K2V2O5F2 (C2/c) by PBE+U → volume 18.2 Å³ per atom
rock-salt AlAs (Fm-3m), +3% biaxial strain in the (001) plane by PET-OMAD-S (machine-learned potential) → energy relative to the unstrained cell 18.03 meV/atom, mean in-plane stress, positive in tension 4.880 GPa
Fe2SeS (Pmc21) by DFT-LDA (remark: without LO-TO splitting) → highest zone-center phonon frequency 490 cm⁻¹
lithium barium gallium telluride (Li3BaGaTe4) (P-43m), lattice fixed to that of Li3SrGaTe4 by GGA-PBEsol → lowest optical phonon at the zone centre (negative if imaginary) 37.49 cm⁻¹
α-gallium(III) oxide, (11-20) biaxial strain, ε_∥ = -1.5%, ε_⊥ = 0 by HSE06@PBE → calculated band gap 4.30 eV [expt.: unstrained Ga2O3 (α, corundum, R-3c): band gap = 5.1 eV]
CdZnSn2O6 (R3), +4.5% shear strain between [11-20] and [0001] by GGA-PBE → mean electron effective mass 0.16 electron masses
Fe4Ni (Fmmm) by DFT-LDA → net magnetic moment 1.87 μB per atom [expt.: Fe0.8Ni0.2 (alloy): saturation moment per atom = 2.22 μB]
indium gallium oxide (InGaO3) (R3c), R3 chemical order, 100% hetero-pairs by PW91 (remark: doubtful: it includes the strain energy of another functional's geometry) → energy relative to the R-3 order 0.725 meV/atom